Computed values

Crystal & Space group & Case & Functional & WF [eV] \\
\hline
TaOs8C & Cmcm & (010) surface & r2SCAN & 5.0 \\